DFT results

InAs on (001) GaSb with N substitution for Sb at the interface, 1.33×10¹⁴/cm²
functional: DFT-HSE06
E$_{seg}$ (relative to bulk GaSb): -0.27 eV
change in the band offsets of InAs relative to GaSb: 0.10 eV

Sn in place of In at the interface of TiN(001) on InP(001), 1.43×10¹⁴ per cm²
functional: DFT-HSE06
remark: the reference site may not be converged; an idealized interface; the same calculation in r2SCAN failed its lab check on Si and Ge
E$_{seg}$ (relative to bulk InP): -0.60 eV

Ti$_5$Si$_3$(0001) contact on Si$_{0.5}$Ge$_{0.5}$(111) with B at the Ge or Si site of the interface, 1.88×10¹⁴/cm²
functional: DFT-HSE06
remark: another sort of site lies lower; the contact is strongly strained; the reference site may not be converged; an idealized interface; the same calculation in r2SCAN failed its lab check
E$_{seg}$ (relative to bulk Si$_{0.5}$Ge$_{0.5}$): -1.50 eV
E$_{seg}$ (relative to bulk Ti$_5$Si$_3$): -2.30 eV
dopant energy in bulk Ti$_5$Si$_3$ relative to bulk Si$_{0.5}$Ge$_{0.5}$: 0.80 eV

Si→C substitution at the Sc$_3$Si$_5$(11$\bar{2}$0)/Si(001) junction interface, 1.12×10¹⁴/cm²
functional: DFT-r2SCAN
remark: another sort of site lies lower; an idealized interface; this method failed its lab check
interface segregation energy E$_{seg}$ with respect to bulk Si: -0.51 eV
E$_{seg}$ (relative to bulk Sc$_3$Si$_5$): -0.93 eV
transfer energy from bulk Si to bulk Sc$_3$Si$_5$: 0.42 eV
n-SBH shift relative to the undoped interface: 0.07 eV

Si→N substitution at the WSi$_2$(110)/Si(001) junction interface, 1.12×10¹⁴/cm²
functional: DFT-r2SCAN
remark: another sort of site lies lower; an idealized interface; this method failed its lab check
interface segregation energy E$_{seg}$ with respect to bulk Si: -1.48 eV
E$_{seg}$ (relative to bulk WSi$_2$): -3.29 eV
transfer energy from bulk Si to bulk WSi$_2$: 1.81 eV
n-SBH shift relative to the undoped interface: 0.12 eV

interstitial H at the NiSi(212)/Si(001) interface, 0.56×10¹⁴/cm²
functional: DFT-r2SCAN
remark: a nearly equal site gives another shift; the contact is strongly strained; an idealized interface; this method failed its lab check
interface segregation energy E$_{seg}$ with respect to bulk Si: -1.33 eV
E$_{seg}$ (relative to bulk NiSi): -0.71 eV

CoSi(001)/Si(001) interface with In substituted for Si, 1.35×10¹⁴/cm²
functional: DFT-HSE06
remark: the contact is strongly strained; the reference site may not be converged; an idealized interface; the same calculation in r2SCAN failed its lab check
interface segregation energy E$_{seg}$ with respect to bulk Si: -1.80 eV
E$_{seg}$ (relative to bulk CoSi): -3.13 eV
transfer energy from bulk Si to bulk CoSi: 1.33 eV

Si incorporated on Al or Ga sites at the AlAs/GaAs(001) heterojunction interface, 0.78×10¹⁴/cm²
functional: DFT-r2SCAN
E$_{seg}$ (relative to bulk GaAs): 0.06 eV
E$_{seg}$ (relative to bulk AlAs): -0.05 eV

Sn in place of Si at the interface of NiSi(101) on Si(111), 1.95×10¹⁴ per cm²
functional: DFT-r2SCAN
remark: an idealized interface; this method failed its lab check
interface segregation energy E$_{seg}$ with respect to bulk Si: -0.54 eV
E$_{seg}$ (relative to bulk NiSi): -1.06 eV
transfer energy from bulk Si to bulk NiSi: 0.53 eV
n-SBH shift relative to the undoped interface: -0.05 eV

Si→Te substitution at the NiSi(101)/Si(111) junction interface, 1.95×10¹⁴/cm²
functional: DFT-r2SCAN
remark: an idealized interface; this method failed its lab check
interface segregation energy E$_{seg}$ with respect to bulk Si: -2.28 eV
E$_{seg}$ (relative to bulk NiSi): -2.29 eV
transfer energy from bulk Si to bulk NiSi: 0.01 eV
n-SBH shift relative to the undoped interface: -0.10 eV

PtSi(110) contact on Si$_{0.5}$Ge$_{0.5}$(111) with Al at the Ge or Si site of the interface, 1.25×10¹⁴/cm²
functional: DFT-HSE06
remark: an idealized interface; the same calculation in r2SCAN failed its lab check
E$_{seg}$ (relative to bulk Si$_{0.5}$Ge$_{0.5}$): -1.84 eV
E$_{seg}$ (relative to bulk PtSi): 0.05 eV
dopant energy in bulk PtSi relative to bulk Si$_{0.5}$Ge$_{0.5}$: -1.89 eV

interstitial F at the NiSi(212)/Si(001) interface, 1.69×10¹⁴/cm²
functional: DFT-r2SCAN
remark: another sort of site lies lower; the contact is strongly strained; a lone dopant may differ; an idealized interface; this method failed its lab check
interface segregation energy E$_{seg}$ with respect to bulk Si: -1.56 eV
E$_{seg}$ (relative to bulk NiSi): -3.09 eV
transfer energy from bulk Si to bulk NiSi: 1.53 eV

interfacial Te occupying an Ge-or-Si site in the C49-TiSi$_2$(010)/Si$_{0.5}$Ge$_{0.5}$(001) contact, 0.81×10¹⁴/cm²
functional: DFT-r2SCAN
remark: an idealized interface; this method failed its lab check
E$_{seg}$ (relative to bulk Si$_{0.5}$Ge$_{0.5}$): -2.50 eV
impurity segregation energy at the interface with respect to the C49-TiSi$_2$ bulk: -2.58 eV
n-SBH shift relative to the undoped interface: 0.02 eV

Sb in place of Si at the interface of Ti5Si3(10-11) on Si(001), 0.56×10¹⁴ per cm²
functional: DFT-r2SCAN
remark: the contact is strongly strained; an idealized interface; this method failed its lab check
interface segregation energy E$_{seg}$ with respect to bulk Si: -0.60 eV
E$_{seg}$ (relative to bulk Ti$_5$Si$_3$): -0.48 eV

substitutional Ge at the SiO$_2$/Si(111) interface, Si site, graded interface model, 1.95×10¹⁴/cm²
functional: DFT-r2SCAN
remark: an idealized interface; this method failed its lab check
interface segregation energy E$_{seg}$ with respect to bulk Si: -0.04 eV
dopant-induced potential step at the SiO$_2$/Si interface (positive when SiO$_2$ bands rise relative to Si): -0.02 eV

P substituting for Si at the β-Si$_3$N$_4$/Si(111) interface, 1.95×10¹⁴/cm²
functional: DFT-HSE06
remark: another sort of site lies lower; a nearly equal site gives another shift; an idealized interface; this method failed its lab check
interface segregation energy E$_{seg}$ with respect to bulk Si: -0.25 eV
dopant-induced potential step at the Si$_3$N$_4$/Si interface (positive when Si$_3$N$_4$ bands rise relative to Si): 0.06 eV